DFT results

* the reaction W(CO)3* → W(CO)2* + CO* on Si-terminated tetragonal WSi2(112): rev-vdW-DF2 (remark: this method missed its lab check) activation barrier from the adsorbed reactant 0.75 eV
* P42/nmc tetragonal Hf₀.₅Zr₀.₅O₂, Ca on 3.12% of cation sites, compensating O vacancies on 1.56% of O sites, Zr₁₆Hf₁₅CaO₆₃ SQS supercell, one configuration, matched to the polar phase's (001) plane at -1% biaxial strain, own lowest-energy orientation: LDA (remark: not checked against measurements) shortest edge of the pseudocubic cell 4.951 Å, middle edge of the pseudocubic cell 5.040 Å, longest edge of the pseudocubic cell 5.147 Å
* gas-phase dissociative ionization e⁻ + P(tBu)Cl2 → PCl2⁺ + tBu + 2 e⁻: r2SCAN-D4//ωB97X-D3(BJ) (remark: not checked against measurements) thermochemical threshold energy at 0 K 11.08 eV
* free-standing (01-11) film of 6 cation layers cut from hexagonal (P-3m1) La2O3, indexed using lattice constants 3.9 × 3.9 × 6.1 Å, uncoated, variable-cell relaxation in plane, as-cut area basis: r2SCAN+rVV10 (remark: the same calculation in HSE06 missed its lab check; the k-mesh can miss a band edge) ionisation energy (from the bulk band edge, mean of both faces) 5.33 eV
* Si(100)-(2×1) slab fully Cl-capped at the dimers, one Cl per dimer atom, etch step (*Ge)SiCl3 + HCl(g) → *GeH + SiCl4(g) (HCl breaking the last Si-Ge back bond; once the site has reacted with 2 Cl2; Ge in place of two of the site's Si neighbours), surface area of 1.18 nm² per cell: transition-state theory on HSE06-D3(BJ)//r2SCAN+rVV10 (remark: r2SCAN+rVV10 missed its lab check on barriers; a higher saddle may lie on the way; a lower path may exist; includes the strain of a crowded layer; other bonds change too) log10 of the rate of crossing the barrier in s⁻¹ (from the gas at 1 Torr, per free site, 25 °C) -7.8, log10 of the rate of crossing the barrier in s⁻¹ (from the gas at 1 Torr, per free site, 250 °C) -3.1, log10 of the rate of crossing the barrier in s⁻¹ (from the gas at 1 Torr, per free site, 600 °C) -0.5
* a-TiO₂ (4.1 OH/nm²), reaction [C4H9S]* + MoO2Cl2 → Cl* + [C4H9S]MoO2Cl at a full inhibitor layer of butanethiol (bound by BuSH + OH* → C4H9S* + H2O; 2.7 per nm²), A = 1.46 nm² per cell: r2SCAN+rVV10 (remark: not checked against measurements; one patch of a glass that a learned potential made) reaction energy (from the separated reactants to the separated products) 0.10 eV
* elementary step SiH₂I₂* → SiHI₂* + H* on the Si-terminated (111) surface of CoSi₂ at a preadsorbed Si coverage of 16.1 nm⁻², in-plane cell area 1.12 nm²: optB88-vdW//rev-vdW-DF2 (remark: the same calculation in rev-vdW-DF2 missed its lab check on clean surfaces' barriers; the clean surface's value is doubtful; it binds differently on the clean surface) energy of the transition state less that on the clean surface, both relative to the gas 0.22 eV
* ZnO(0001) (wurtzite, hydroxylated, 5.6 bridging OH/nm²), surface Zn atom (bonded to 3 O, and to O of the adsorbate; 1.2 Å below the adsorbate-free surface's top heavy atom) beside the adsorbed product of the step O-ZnEt* + H2O → O-Zn(OH)* + C2H6 (earlier: ZnEt2 binds at O-H and loses Et as C2H6), adsorbed at a surface density of 0.92 × 10¹⁴ per cm²: PBEsol ΔSCF on r2SCAN+rVV10 geometries (remark: its lab check passed, but had no case like this; the slab has an unscreened polarization field; the slab's own field lowers the top's lines by roughly 0.2 eV against the substrate's; its calibration, in a metal, may not carry over; the product may have lower forms) core-level Zn 2p3/2 binding energy (from the vacuum level of the adsorbate-free surface, calibrated to one measured line) 1024.18 eV